Formula  Space group  Case  Theory  Remark  Result
TaNbN  Cm  +1.6% equibiaxial strain in (001)  DFT-PBE  -  mean atomic volume 13.8 Å^3/atom
ZrTe2  -  2D sheet, both in-plane lattice constants changed by +3%  DFT-PBEsol  without LO-TO splitting  top zone-centre optical mode 202 cm⁻¹
Mg2HgS2Se  Cm  -  DFT (LDA)  -  formation enthalpy -1.02 eV/atom
PtSn2  I4/mmm  -  DFT-PBE  -  N(E) within ~0.2 eV of EF 0.531 states/eV per atom; average vF 8.483 10⁵ m/s
Ga2MoO6  P4_2/mnm  -  DFT-PBE  -  compression modulus 187 GPa
ZrReS2Se2  P-6m2  -  rev-vdW-DF2  -  N(E) within ~0.2 eV of EF 0.505 states/eV per atom
SnSi5C6  Cm  -3% equibiaxial strain in (001)  HSE06@PBE  -  calculated direct band gap 2.405 eV
Rb2PbCdCl6  P4/mmm  at a pressure of 1.5 GPa  DFT-PBE  -  calculated bandgap 0.83 eV